First-principles data

compound	case	theory	remark	result
amorphous carbon-doped silicon oxide (SiCOH) with a methyl/Si molar ratio of one third (represented by Si30C10O55H30)	one Ne atom, at the saddle point, passing through a ring of 11 Si and 11 O at one cell's bottleneck, centered 1.74 Å from the nearest atom of the glass before gas insertion, closest approach Ne to H 2.16 Å	r2SCAN+rVV10	the glass is a bond-switching model	Bader charge of Ne -0.03 e; largest displacement of an atom of the glass 0.48 Å; strain energy of the glass 0.14 eV
the gas-phase dissociative ionization e⁻ + TaF3(OH) → TaF3⁺ + OH + 2 e⁻	-	PBE0-D3(BJ)//ωB97X-D3(BJ)	not checked against measurements	thermochemical threshold energy at 0 K 12.85 eV
the reaction CH2NH* → CH2* + NH* on Ni-terminated δ-Ni2Si(100) (axes b < a < c)	-	harmonic transition-state theory on optB88-vdW//rev-vdW-DF2	the same calculation in rev-vdW-DF2 missed its lab check on barriers	log10 of the forward rate constant in s⁻¹ (200 °C) -0.6; log10 of the forward rate constant in s⁻¹ (300 °C) 1.9; log10 of the forward rate constant in s⁻¹ (400 °C) 3.6; log10 of the backward rate constant in s⁻¹ (300 °C, per site at unit coverages) 2.8; log10 of the reaction probability per collision from the gas (300 °C) -3.4
wurtzite beryllium oxide	P at the Be position (P(Be)), defects of charge +3 at 1×10²⁰ cm⁻³, no scattering by free electrons or holes, mean over crystal directions	r2SCAN + T-matrix and Boltzmann transport	this method missed its lab check on dopants that give free carriers; the defect's scattering is probably a little low	lattice thermal conductivity at 300 K (with only the defect's force-constant change) 158 W/(m K)
RuHF⁻ + F dissociation channel of electron attachment to an isolated RuHF2 molecule	-	r2SCAN-D4//ωB97X-D3(BJ)	not checked against measurements	thermochemical threshold energy at 0 K 3.28 eV
gaseous B(iPr)Cl2	name: dichloro(isopropyl)borane	r2SCAN-D4//ωB97X-D3(BJ)	not checked against measurements	adiabatic electron affinity 0.31 eV; anion vertical detachment energy 1.33 eV
intact Al–O bond near the amorphous Al2O3/amorphous InGaZn4O7 interface	1.3 Å into the amorphous Al2O3 from interface 2, total charge 0, reaction: among the atoms of Al-O + HF, a step that breaks Ga-O, In-O, Zn-F, Zn-O, O-Al, O-H, Al-O and Al-O and forms In-O, Zn-O, O-Al, O-H, O-Al, Al-O, Al-F and Al-F	HISS	one path at one site in one model; a more direct path may be much lower; more than one step, with one saddle converged; not checked against measurements	forward barrier 1.72 eV; reverse barrier 1.15 eV
bare Rh(111)	reaction O2 → O* + O* (dissociative adsorption), 0.99 nm² cell	RPBE//r2SCAN+rVV10	not checked against measurements; its electronic state is in doubt; r2SCAN+rVV10's magnetism here may be an artefact	adsorption energy before reaction (negative if bound) -0.88 eV; reaction energy (from the separated reactants to the product) -3.36 eV
the reaction MoCp2Cl2* + O* → Mo(cyclo[CCHCHCHCH])CpCl2* + OH* on Mo(110)	-	optB88-vdW//rev-vdW-DF2	this method puts whole depositions too far uphill	reaction energy (each species adsorbed separately) -2.60 eV
BuSH adsorbed on bare cubic TaN(100), distorted	molecular adsorption, coverage 0.65 nm⁻²	rev-vdW-DF2	the thin slab distorts; the surface is metastable, as it has a lower form	shortest bond from adsorbate S to surface Ta 2.63 Å
hafnon (hafnium silicate)	N-vacancy pair (N(O)–v(O)), charge 0, spin 1/2, about Cs symmetry, nucleus: Hf with 1 N at 2.11 Å and 7 O at 2.12 to 2.33 Å, 3.54 Å from the atom with the most spin	DD-PBE0 on HSE06 geometries	this charge is never the stable one	net spin on the atom (in its Voronoi cell) 0.021 electrons
CF3 adsorbed on W(110)	-	RPBE//rev-vdW-DF2	the same calculation in rev-vdW-DF2 missed its lab check; some starts fell apart, so it may be short-lived	formation energy (against HF(g), CH4(g) and H2(g)) 2.89 eV
combined attack of HF and H3O⁺ on a GeCl(OH)2-OGeH3 cluster representing GeO2 with Ge–O bond rupture in aqueous medium	with 3 extra water molecules treated explicitly, 1 mol L⁻¹ preassembled etchant, via an associative pathway	ωB97M-V/SMD//B3LYP-D4	this method missed its lab check	Gibbs energy barrier at 25 °C (largest rise from the reactants or any minimum reached first) 37.6 kJ/mol; log10 of the Eyring rate per bond in s⁻¹ (25 °C, 1 mol/L of preassociated etchant) 6.2
gas-phase dissociative ionization e⁻ + GeCl2(NMe2) → GeCl(NMe2) + Cl⁺ + 2 e⁻	-	ωB97M-V//ωB97X-D3(BJ)	not checked against measurements	thermochemical threshold energy at 0 K 14.93 eV
gas-phase reaction Ru(CO)4(NMe3) → Ru(CO)3(NMe3) + CO	-	ωB97M(2)//PBE0-D3(BJ)	this method missed its lab check	bond dissociation enthalpy at 298 K 118.4 kJ/mol
gas-phase reaction SiCl(CH3)3 + cyclo[NHSiH2NHSiH2] → Si(CH3)3(NHSiH2NHSiH2Cl)	second reactant: a molecular model of a silazane ring of two Si; surface modeled: silicon nitride	PBE0-D3(BJ)//ωB97X-D3(BJ)	not checked against measurements; a structure keeps a stray imaginary mode	reaction enthalpy at 298 K -96.4 kJ/mol
tetragonal (P42/nmc) Hf0.5Zr0.5O2 with Mn on 6.25% of the cation sites and compensating vacancies on 3.12% of the O sites	stress-free, one quasi-random Hf15Zr15Mn2O62 cell	PBEsol	not checked against measurements	shortest edge of the pseudocubic cell 5.064 Å; middle edge of the pseudocubic cell 5.066 Å; longest edge of the pseudocubic cell 5.146 Å
an isolated pair of neutral C and Na atoms	lowest electronic state found, relative to the separate atoms	scalar-relativistic CCSD(T)	not checked against measurements	interaction energy (0.07 Å apart) 8667.6 eV; interaction energy (0.1 Å apart) 5172.9 eV; interaction energy (0.125 Å apart) 3633.1 eV; interaction energy (0.15 Å apart) 2670.8 eV; interaction energy (0.2 Å apart) 1599.2 eV; interaction energy (0.25 Å apart) 1063.2 eV
SnO2 (P42/mnm) with Mo on 2.08% of the Sn sites (5.7×10²⁰ cm⁻³)	periodic array of neutral dopants, at the undoped r2SCAN lattice, no spin-orbit coupling	r2SCAN	the same calculation in HSE06 missed its lab check; dopant states pin the Fermi level, so the carrier count is an estimate	calculated change in the band gap on doping (between the host-like band edges) 0.073 eV
InGaZnO4 in a low-density amorphous state at 5.24 g/cm³	Ga atom (bonded to 4 O; 3.06 Å from the defect) at interstitial H (charge -1; as H on metal; nearest metals In at 1.9 Å, In at 2.1 Å, Ga at 3.1 Å, Ga at 3.1 Å and Zn at 3.4 Å)	HSE06 on r2SCAN geometries	such values missed their lab check; a learned potential made the glass; usually not the lowest form at this charge	quadrupole coupling C_Q of ⁷¹Ga 9.5 MHz
gaseous GeMe3(StBu)	name: (tert-butanethiolato)trimethylgermane	ωB97X-D3(BJ)	-	zero-point energy 6.414 eV
aqueous cleavage of the Si-Si bond of SiH3-SiH3 (a cluster model of silicon) by F⁻	3 additional explicit water molecules, 1 M etchant, associative mechanism	r2SCAN-D4/SMD//B3LYP-D4	this method missed its lab check; no saddle was found, so a constrained structure stands in for it; in ωB97M-V/SMD it lies below a neighboring minimum, so is no barrier from that side	Gibbs energy of the second transition state relative to the separated reactants (Si-Si breaks, 25 °C) 86.4 kJ/mol
a-Al2O3/a-InGaZnO4 interface with a nearby oxygen vacancy	site in the amorphous Al2O3 film, 1.2 Å off interface 1, bonds to 2 aluminum and 1 gallium	HSE06	one site in one model; one charge is only metastable; includes a wider rearrangement of the stack; not converged with the cell's size; a lower structure may be missing; this method missed its lab check	transition level above valence band of amorphous Al2O3 (+2/0) 2.87 eV; transition level below conduction band of amorphous Al2O3 (+2/0) 2.56 eV
the Rh adatom on Rh/Si-terminated B20 RhSi(100)	ideal cut, lowest-energy termination	RPBE	the same calculation in r2SCAN missed its lab check on pure metals' adatoms; a lower path may exist	migration barrier (along the faster of two perpendicular surface axes) 0.97 eV; activation energy of diffusion, formation plus migration (along the faster of two perpendicular surface axes, stoichiometric crystal at 300 °C) 1.97 eV; migration barrier (along the slower of two perpendicular surface axes) 1.42 eV; activation energy of diffusion, formation plus migration (along the slower of two perpendicular surface axes, stoichiometric crystal at 300 °C) 2.42 eV; migration barrier counted from the lowest metastable state on its path (along the slower of two perpendicular surface axes) 1.34 eV